Computed values

CsTmCdSe3 in Cmcm, (010) surface by r²SCAN+rVV10 (remark: 4f levels left out) -> IP 3.03 eV
NdZnI in P-3m1 by rev-vdW-DF2 (remark: 4f moments left out; the magnetic order is undecided) -> site magnetic moment (max.) 0.10 μ_B, saturation magnetisation μ_0M_s 0.04 T, magnitude of the spin polarisation of the Fermi-level density of states 34 %
Mo4Nb5Ta2 in C2/m, monoclinic by r²SCAN -> calculated band gap Eg 0.00 eV
Hg2GeSiAs4 in I-4, tetragonal by r²SCAN+rVV10 -> volume per atom 24.4 Å³/atom